Computed values

Nb$_6$GaSn (Pm$\bar{3}$, No. 200), (2 1 0) surface by r2SCAN meta-GGA => surface energy 2.00 J m⁻²
SrHg2 (P6/mmm) by r2SCAN+rVV10 => theoretical band gap E$_g$ 0.00 eV
Hf2Ti2C3 (C2/m) by r2SCAN meta-GGA => elastic shear modulus 151 GPa, Young's modulus E 359 GPa
Pt$_3$Si (Pnma, No. 62), (1 1 0) surface by r2SCAN meta-GGA => vacuum work function 5.36 eV
CaBiO$_2$Cl (P2$_1$/m, No. 11) by DD-r2SCANH with spin-orbit coupling => theoretical band gap E$_g$ 5.45 eV
Li$_2$NbO$_3$ (Immm, No. 71) by r2SCAN meta-GGA => elongation of the Wulff shape 1.22, flatness of the Wulff construction 1.09, fraction of the Wulff shape covered by the predominant {hkl} family 40 %, mean surface energy of the equilibrium morphology 0.958 J m⁻², formation energy ΔE$_f$ for a 5 nm crystallite -2.463 eV per atom, equilibrium morphology sphericity 0.87
CuGe$_2$Sb$_3$ (Cc, No. 9) by r2SCAN meta-GGA => minimum swap energy ΔE$_{swap}$ over pairs of unlike atoms 0.30 eV
Ti$_2$MoPb (P4/mmm, No. 123) by DFT-LDA => mass density 9.78 g/cm^3, energy above the convex hull of competing phases -10 meV atom⁻¹, Fermi-level density of states 0.65 per eV per atom